DFT results

orthorhombic Ti$_{3}$WPd$_{2}$ (Cmmm), P = 4.5 GPa | PBEsol | mean atomic volume: 14.9 Å3/atom
hexagonal close-packed Ir, biaxially strained by +3.6% in the (11$\bar{2}$0) plane, cell otherwise fixed | MEAM (force field) | min. optical phonon freq. at Γ (imag. as negative): 127.0 cm^-1
tetragonal Li$_{2}$AgSO$_{4}$F (P$\bar{4}$2m) | BLYP | mean atomic volume: 12.8 Å3/atom
monoclinic ordered NaAlS$_{1.5}$Te$_{0.5}$ (C2) | r²SCAN | mean atomic volume: 24.9 Å3/atom